Calculated properties

compound	symmetry	system	functional	average Al–O bond length over 4 bonds to the defect Al [Å]
cubic O3Y2	Ia-3, #206	aluminum substituting for yttrium, q = -1, point group C1, approximately C2	RPBE at r2SCAN's lattice	1.875